First-principles data

- TS1 (InCl2(H2O)-AsH2 + HBr, In–As cleavage, InAs cluster model, aq.), 3 further explicit waters, etchant at 1 mol/L, its parts already together, a path on which the metal first binds the new group; at this point: In-Br forms: B3LYP-D4/C-PCM In-As distance (bond to the leaving group) 2.593 Å, magnitude of the imaginary frequency 44 cm-1, In-Br distance (forming bond) 3.305 Å, angle between the forming bond and the bond to the leaving group 85 degrees
- second transition state for hydrolysis of the In–As bond in the InAs cluster model In(OH)2(H2O)-AsH2 in water, 3 further explicit waters, in pure water, hydrolysis; at this point: In-As breaks: B3LYP-D4/C-PCM In-As distance (bond to the leaving group) 3.551 Å, magnitude of the imaginary frequency 47 cm-1
- reaction intermediate for In–As bond cleavage by OH⁻ in the InAs cluster model In(OH)2(H2O)-AsH2 in aqueous solution, 3 further explicit waters, etchant at 1 mol/L, hydrolysis; at this point: with the bond broken and no new group other than water on the metal: B3LYP-D4/C-PCM In-As distance (bond to the leaving group) 4.134 Å
- the third transition state in the aqueous cleavage of the In-As bond of InCl2(H2O)-AsH2 (a cluster model of InAs) by HBr, 3 further explicit waters, etchant at 1 mol/L, its parts already together, a path on which the metal first binds the new group; at this point: In-As breaks: B3LYP-D4/C-PCM In-As distance (bond to the leaving group) 3.808 Å, magnitude of the imaginary frequency 65 cm-1
- the first transition state in the aqueous oxidation of the In-As bond of In(OH)2(H2O)-AsH2 (a cluster model of InAs) by HO2⁻, 3 further explicit waters, etchant at 1 mol/L, multistep oxidation; at this point: As-O forms and O-O breaks: B3LYP-D4/C-PCM In-As distance (bond to the leaving group) 2.615 Å, magnitude of the imaginary frequency 535 cm-1
- fourth transition state in the aqueous oxidation of the In-As bond of In(OH)2(H2O)-AsH2 (a cluster model of InAs) by H2O2 with H3O⁺, 3 further explicit waters, etchant at 1 mol/L, its parts already together, multistep oxidation; at this point: In-As breaks: B3LYP-D4/C-PCM (remark: the vibrations don't confirm a saddle) In-As distance (bond to the leaving group) 3.952 Å, magnitude of the imaginary frequency 28 cm-1